DFT results

According to GGA-PBEsol, SrIn2P2 (space group R-3m) (remark: doubtful: the gap is so narrow that the bands may be inverted) has a hole effective mass (harmonic mean over directions) of 0.070 m_e.